First-principles data

Within B2GP-PLYP-D3(BJ)//ωB97X-D3(BJ), the gas-phase ion-pair formation e⁻ + Ni(OH)(Me-amd) → Ni(OH)⁺ + Me-amd⁻ + e⁻ (Me-amd: N,N'-dimethylacetamidinato) (remark: not checked against measurements) is found to have a thermochemical threshold E$_{th}$(0 K) of 10.49 eV.

AlCl3 adsorbate on a fluorinated α-Al2O3(0001) slab, 15.3 bridging F atoms/nm² (molecularly adsorbed at 0.73 per nm²) was studied in RPA+rSE@PBEsol//r2SCAN+rVV10 (remark: not checked against measurements; counts from the monomer, though the vapour can be largely dimers), where its adsorption energy (negative if bound) equals -0.33 eV.

the gas-phase dissociative ionization e⁻ + BMe2(NSi2H6) → BMe2 + NSi2H6⁺ (rearranged) + 2 e⁻ was studied in ωB97M-V//ωB97X-D3(BJ) (remark: not checked against measurements), where its thermochemical threshold E$_{th}$(0 K) equals 11.55 eV.

Within r2SCAN+rVV10, SiH3(NMe2) adsorbed on Si0.5Ge0.5(100)-(2×1), with one H on each dimer atom (coverage 0.82 per nm², intact) (remark: one random arrangement of the alloy) is found to have a net atoms-in-molecules (Bader) charge on the adsorbate of -0.01 e and a ΔE$_{vac}$ on adsorption of -0.16 eV.

an α-In2Se3-type monolayer of Ga2S3 (in a form with sixfold metals and the middle anion moved along a lattice vector, on the polar form's lattice) was studied in r2SCAN+rVV10 (remark: not checked against measurements), where its total-energy difference E − E(polar) equals 92.14 meV per 5-atom cell.

An In atom (neighbours O at 2.13, 2.14, 2.15, 2.24, 2.25 and 2.41 Å; nearest metal Ga at 3.04 Å) in non-crystalline In–Ga–Zn oxide with [In]:[Ga]:[Zn] = 4:2:3 (non-defective cell, melt-quench realization 6) was studied in r2SCAN meta-GGA (remark: not checked against measurements; a learned potential made the glass), where its ΔE$_B$(In 1s, initial state) with respect to the pristine-film In average equals 0.30 eV.

Within r2SCAN with HSE06 band edges, As$_\text{Ta}$ in anosovite-type tantalum(V) nitride (8f site, CN = 6 (N), mean bond length 2.09 Å, elemental-referenced Δμ_As = 0 eV and Δμ_Ta = -1.68 eV) (remark: a lower state may be missing; not checked against measurements) is found to have an E$_{form}$ at the VBM (q = +4) of 1.55 eV, an E$_{form}$ at the VBM (q = 0) of 4.28 eV, an E$_{form}$ at the VBM (q = -2) of 7.87 eV and a formation energy with the Fermi level at midgap of 4.28 eV.

C11b MoSi$_2$ with Co substituted on Si sites at the (112)[1$\bar{1}$0] symmetric tilt grain boundary (optimal segregation site, A = 0.82 nm² per solute atom) was studied in r2SCAN meta-GGA, where its nearest Si neighbor distance of the Co solute equals 2.20 Å, its nearest Mo neighbor distance of the Co solute equals 2.54 Å, its Co solute charge from Bader analysis equals -0.45 e, its Hirshfeld magnetic moment of the Co solute equals 1.30 Bohr magnetons and its V$_{Vor}$(Co solute) equals 13.9 Å^3.

Within r2SCAN+rVV10, FeCp2 adsorbed on bare Cu(111) (molecular adsorption, coverage 1.14 nm⁻²) is found to have an E$_{def}$(surface) of 0.02 eV, an adsorbate contribution to the deformation energy of 0.01 eV, an interaction energy (E$_{int}$) of the distorted fragments, adsorbate and surface of -0.82 eV and a nonlocal dispersion component of E$_{ads}$ of -0.55 eV.

Ni$_\text{Si}$ in Ti$_5$Si$_3$ (pentatitanium trisilicide) (space group P6$_3$/mcm) (rich limits from the elemental reference phases or the onset of spontaneous vacancy formation, neglecting secondary compound phases) was studied in RPBE on r2SCAN geometries (remark: not checked against measurements; a lower electronic state may exist), where its dissolution energy of Ni from bulk Ni (Ti-rich) equals -0.44 eV and its dissolution energy of Ni from bulk Ni (Si-rich) equals 1.56 eV.

Within rev-vdW-DF2, CH$_3$NH$_2$ on a ScSi(010) surface terminated by both Sc and Si atoms (indexed with c < a < b) (remark: the program warned about an electronic state) is found to have a closest N(ads)–Sc(surf) contact of 2.33 Å, a C–H bond length in the adsorbate of 1.10 Å, a C–N bond length in the adsorbate of 1.48 Å and a N–H bond length in the adsorbate of 1.03 Å.

an isolated Ru adatom at the B step of Ru(0001) (triangular microfacet) whose edge row has Ag in every third site was studied in RPBE (remark: the same calculation in r2SCAN+rVV10 missed its lab check on barriers; the adatom is metastable, as it's lower once it enters or rearranges the surface; functionals disagree on its spin; the added element's arrangement is assumed), where its terrace migration energy for hopping, upper terrace equals 0.783 eV, its barrier to adatom hopping along the ascending step edge, on the lower terrace side equals 0.892 eV, its E$_{hop}$ for descent over the step (from the upper edge) equals 0.861 eV, its Ehrlich–Schwoebel barrier for hopping (step-descent saddle energy minus terrace saddle energy) equals 0.262 eV, its step-edge exchange barrier for downward transport, referenced to the adatom at the upper edge equals 0.606 eV and its E$_{ES}$ (exchange), descent saddle relative to terrace saddle equals 0.008 eV.